Within transition-state theory on rev-vdW-DF2//r²SCAN+rVV10, the reaction Ru(EtCp)2 → C14H17Ru* + H* (by C-H scission, on the surface's metal atoms; Ru(EtCp)2 = bis(ethylcyclopentadienyl)ruthenium) at a full inhibitor layer of (dimethylamino)trimethylsilane (bound by SiMe3(NMe2) → SiC3H9* + C2H6N*; 1.1 per nm²), less one molecule per cell, on Mo(110) surface covered by half a monolayer of oxygen on triply coordinated sites in a (2×1) pattern (1.82 nm² cell, gas at 10 Pa) (remark: not checked against measurements; with estimated vibrations) is found to have an Arrhenius activation energy referenced to the adsorbed state at 250 °C of 0.70 eV, a log10 of the rate constant from the adsorbed state in s⁻¹ at 250 °C of 6.8, a log10(k<sub>rev</sub>/s⁻¹) at 250 °C of 6.0 and a base-10 logarithm of the reactive sticking coefficient, 250 °C of -3.1.
Tetrakis(dimethylamido)hafnium adsorbed on Si<sub>0.5</sub>Ge<sub>0.5</sub>(100) with Si-OH and Ge-H on every dimer, zigzagging between the two sides of the row (1.22 nm² cell, gas at 10 Pa) was studied in transition-state theory on ωB97M-V//r²SCAN+rVV10 (remark: not checked against measurements; one random arrangement of the alloy), where its log₁₀ of the equilibrium fractional surface coverage of the undissociated molecule at 250 °C, reactions excluded equals -9.1.
The initial uptake of bis(ethylcyclopentadienyl)ruthenium with no inhibitor on bare Ru(0001) compared with bare amorphous HfO<sub>2</sub> (precursor at 10 Pa) was studied in transition-state theory on r²SCAN+rVV10 (no better than guessing on published processes) (remark: this method missed its lab check on sticking probabilities; first steps on ideal surfaces, not a film's selectivity; one patch of a glass that a learned potential made; the limits are for a further step that takes 1 s or no time; this approach missed its lab check on selectivity; uptake on Ru(0001) may be too high; uptake on bare HfO2 may be too low), where its lower limit of log10 of the uptake rate on Ru(0001) over that on bare HfO<sub>2</sub> at 150 °C equals 0.0, its lower limit of log10 of the uptake rate on Ru(0001) over that on bare HfO<sub>2</sub> at 250 °C equals 0.0, its upper limit of log10[r(Ru(0001))/r(bare HfO<sub>2</sub>)] at 150 °C equals 16.2 and its upper limit of log10[r(Ru(0001))/r(bare HfO<sub>2</sub>)] at 250 °C equals 14.0.
Within HSE06-D3(BJ)//r²SCAN+rVV10, the reaction Co(CO)3(NO) → Co(CO)2(NO)* + CO at a full inhibitor layer of (dimethylamino)trimethylsilane (bound by SiMe3(NMe2) + H* → SiC3H9* + C2H7N; 0.7 per nm²) on methyl-terminated amorphous SiO<sub>2</sub> with residual OH (2.8 Si-CH<sub>3</sub> and 1.4 OH per nm²), a model of SiOCH (1.45 nm² cell) (remark: not checked against measurements; from a constrained structure, not a true saddle; its electronic state is in doubt; one patch of a glass that a learned potential made; the slab may have a lower form) is found to have an energy of the transition state with respect to the separated reactants of 0.72 eV, an activation energy from the adsorbed state of 1.30 eV and a transition-state energy difference between the inhibited and uninhibited surfaces (inhibited − uninhibited, each at its best site) of -0.14 eV.
The reaction MoF4(μ-O)* + H2 → MoHF3(μ-O)* + HF on Si(100)-(2×1), with one H on each dimer atom, carrying the product of MoOF4 → MoOF4* (with new covalent bonds, with further changes of bonds) (1.18 nm² cell) was studied in HSE06-D3(BJ)//r²SCAN+rVV10 (remark: not checked against measurements; a higher saddle may lie on the way; other bonds change too; the precursor's own reaction is doubtful; the saddle may be that of another motion), where its activation energy from the adsorbed state equals 0.94 eV, its energy of the transition state with respect to the separated reactants equals 0.88 eV and its maximum barrier from a local minimum on the reaction path equals 1.37 eV.
The reaction MoCp2H2 → MoH(C5H5)2* + H* (MoCp2H2 = bis(cyclopentadienyl)dihydridomolybdenum) at a full inhibitor layer of butanethiol (bound by BuSH → C4H9S* + ½ H2; 6.1 per nm²), less one molecule per cell, on pristine W(110) (1.48 nm² cell) was studied in r²SCAN+rVV10 (remark: not checked against measurements; other bonds change too; the inhibitors move aside, over an unknown barrier; the reference layer relaxed to a lower form), where its E(adsorbed products) − E(separated reactants) equals -0.01 eV.
Within transition-state theory on rev-vdW-DF2//r²SCAN+rVV10, the reaction [C4H6O2]H* + RuO4 → [C4H6O2]ORuO2(OH)* at a full inhibitor layer of butanoic acid (bound by nPrCOOH → C4H7O2* + ½ H2; 5.6 per nm²) on bare TiN(100) (1.78 nm² cell, gas at 10 Pa) (remark: not checked against measurements; an unconfirmed saddle; each molecule is taken to wait as the bound ion; with estimated vibrations) is found to have a log10(k<sub>rev</sub>/s⁻¹) at 250 °C of 0.8.
Within transition-state theory on optB88-vdW//r²SCAN+rVV10, the reaction Ru(EtCp)2 → C14H17Ru* + H* (by C-H scission, and then H2O leaves to the gas; Ru(EtCp)2 = bis(ethylcyclopentadienyl)ruthenium) at a full inhibitor layer of butanethiol (bound by BuSH + OH* → C4H9S* + H2O; 4.1 per nm²), less one molecule per cell, on OH-terminated a-MoO<sub>3</sub> (4.1 OH/nm²) as a model for molybdenum native oxide (1.46 nm² cell, gas at 10 Pa) (remark: not checked against measurements; one patch of a glass that a learned potential made; the product can fall back, so it assumes a further step that takes 1 s; with estimated vibrations) is found to have a common logarithm of the net per-site reaction rate in s⁻¹ at 150 °C, competition from other reactions ignored of -12.5, a common logarithm of the net per-site reaction rate in s⁻¹ at 250 °C, competition from other reactions ignored of -11.5 and a common logarithm of the net per-site reaction rate in s⁻¹ at 350 °C, competition from other reactions ignored of -11.1.
Within RPBE//r²SCAN+rVV10, the reaction MoCl5 → MoCl4* + Cl* on pristine Cu(100) (1.01 nm² cell) (remark: not checked against measurements) is found to have an E(adsorbed products) − E(separated reactants) of -1.64 eV.
Within transition-state theory on optB88-vdW//r²SCAN+rVV10, the reaction Ru(EtCp)2 → C14H17Ru* + H* (by C-H scission, and then H2O leaves to the gas; Ru(EtCp)2 = bis(ethylcyclopentadienyl)ruthenium) at a full inhibitor layer of (dimethylamino)trimethylsilane (bound by SiMe3(NMe2) + H* → SiC3H9* + C2H7N; 2.8 per nm²) on wurtzite CoO(0001) with 5.7 bridging OH per nm² (a model of cobalt's native oxide) (1.40 nm² cell, gas at 10 Pa) (remark: not checked against measurements; from a constrained structure, not a true saddle; the highest top is that of the by-product's leaving; the true top may be higher; this method nearly closes the oxide's gap; with estimated vibrations) is found to have a common logarithm of the net per-site reaction rate in s⁻¹ at 150 °C, competition from other reactions ignored of -26.1, a common logarithm of the net per-site reaction rate in s⁻¹ at 250 °C, competition from other reactions ignored of -21.3 and a common logarithm of the net per-site reaction rate in s⁻¹ at 350 °C, competition from other reactions ignored of -18.1.
Bis(acetylacetonato)dicarbonylruthenium adsorbed on a full inhibitor layer of bis(dimethylamino)dimethylsilane (bound by SiMe2(NMe2)2 → SiC6H17N2* + ½ H2; 1.9 per nm²), less one molecule per cell, on pristine Ru(0001) (1.57 nm² cell) was studied in transition-state theory on rev-vdW-DF2//r²SCAN+rVV10 (remark: not checked against measurements; with estimated vibrations), where its Arrhenius E<sub>des</sub> for intact molecular desorption at 250 °C equals 2.15 eV, its log10 of the molecular desorption rate constant in s⁻¹ at 150 °C equals -5.2, its log10 of the molecular desorption rate constant in s⁻¹ at 250 °C equals -0.3 and its log10 of the molecular desorption rate constant in s⁻¹ at 350 °C equals 3.0.
Tetraisopropoxohafnium adsorbed on a full inhibitor layer of (dimethylamino)trimethylsilane (bound by SiMe3(NMe2) + H* → SiC3H9* + C2H7N; 2.5 per nm²), less one molecule per cell, on OH-terminated amorphous HfO<sub>2</sub> (6.7 OH nm⁻²) (1.19 nm² cell) was studied in transition-state theory on rev-vdW-DF2//r²SCAN+rVV10 (remark: not checked against measurements; one patch of a glass that a learned potential made; with estimated vibrations), where its Arrhenius E<sub>des</sub> for intact molecular desorption at 250 °C equals 0.93 eV, its log10 of the molecular desorption rate constant in s⁻¹ at 150 °C equals 8.7, its log10 of the molecular desorption rate constant in s⁻¹ at 250 °C equals 10.9 and its log10 of the molecular desorption rate constant in s⁻¹ at 350 °C equals 12.3.
MoO2Cl2 adsorbed on a full inhibitor layer of 3-hexyne (bound by hexyne + H* → C6H11*; 2.7 per nm²) on native oxide of tungsten, modeled as amorphous WO<sub>3</sub> with 4.1 OH per nm² (1.46 nm² cell, gas at 10 Pa) was studied in transition-state theory on rev-vdW-DF2//r²SCAN+rVV10 (remark: not checked against measurements; one patch of a glass that a learned potential made; with estimated vibrations), where its log₁₀ of the equilibrium fractional surface coverage of the undissociated molecule at 400 °C, reactions excluded equals -10.0.
The reaction MoO(OH)(acac)2* + H2 → MoHO(OH)(acac)* + Hacac on AlN(0001), with NH2 on three in four of the top Al atoms and NH3 on the rest, carrying the product of N-H* + MoO2(acac)2 → N-MoO(OH)(acac)2* (1.00 nm² cell) was studied in optB88-vdW//r²SCAN+rVV10 (remark: not checked against measurements; the polar slab has an unscreened field; the precursor's own reaction is doubtful), where its E(adsorbed products) − E(separated reactants) equals 0.00 eV, its overall energy change of reaction from isolated reactants to isolated products equals 1.10 eV and its desorption energy of the gaseous by-product equals 1.10 eV.
Within RPBE//r²SCAN+rVV10, the reaction Ru(PhEt)(Et-chd) → C16H21Ru* + H* (by C-H scission, with further changes of bonds; Ru(PhEt)(Et-chd) = (1-ethyl-1,4-cyclohexadiene)(ethylbenzene)ruthenium) on clean C54-TiSi<sub>2</sub>(001) (1.57 nm² cell) (remark: r2SCAN+rVV10 missed its lab check on barriers; a lower path may exist; crowded by its periodic images; other bonds change too; the adsorbed molecule has a nearly broken bond; the slab has a lower form) is found to have an activation energy from the adsorbed state of 1.37 eV.
The reaction [C6H5O]* + Ru(EtCp)2 → EtCp* + [C6H5O]Ru(EtCp) (Ru(EtCp)2 = bis(ethylcyclopentadienyl)ruthenium) at a full inhibitor layer of phenol (bound by phenol → C6H5O* + H*; 1.7 per nm²) on amorphous Si3N4 with 4.3 NH2 and 4.3 NH per nm² (1.16 nm² cell, gas at 10 Pa) was studied in transition-state theory on ωB97M-V//r²SCAN+rVV10 (remark: not checked against measurements; from a constrained structure, not a true saddle; its edge-sharing tetrahedra may be unusually reactive; one patch of a glass that a learned potential made; the slab has a lower form; with estimated vibrations), where its log10 of the rate constant from the adsorbed state in s⁻¹ at 250 °C equals -43.7.
Si2H6 adsorbed on Ge(100)-2×1:H, with a single H on every dimer atom (1.28 nm² cell) was studied in ωB97M-V//r²SCAN+rVV10 (remark: not checked against measurements), where its molecular adsorption energy (negative if bound) equals -0.51 eV.
Within optB88-vdW//r²SCAN+rVV10, the reaction MoCl5 → MoCl4* + Cl* at a full inhibitor layer of (dimethylamino)trimethylsilane (bound by SiMe3(NMe2) + H* → SiC3H9* + C2H7N; 2.8 per nm²) on hydroxylated wurtzite ZnO(0001), with 5.6 bridging OH per nm² (1.44 nm² cell) (remark: not checked against measurements; the polar slab has an unscreened field; the top may be a constrained point on the way into the layer) is found to have an energy of the transition state with respect to the separated reactants of 0.24 eV and a transition-state energy difference between the inhibited and uninhibited surfaces (inhibited − uninhibited, each at its best site) of 4.22 eV.
Bis(acetylacetonato)dicarbonylruthenium adsorbed on OH-terminated amorphous Al<sub>2</sub>O<sub>3</sub> (7.2 OH nm⁻²) (2.22 nm² cell) was studied in transition-state theory on optB88-vdW//r²SCAN+rVV10 (remark: not checked against measurements; one patch of a glass that a learned potential made; the slab has a lower form), where its Arrhenius E<sub>des</sub> for intact molecular desorption at 250 °C equals 1.56 eV, its log10 of the molecular desorption rate constant in s⁻¹ at 150 °C equals 2.4, its log10 of the molecular desorption rate constant in s⁻¹ at 250 °C equals 6.0, its log10 of the molecular desorption rate constant in s⁻¹ at 350 °C equals 8.4 and its log10 of the molecular desorption rate constant in s⁻¹ at 450 °C equals 10.1.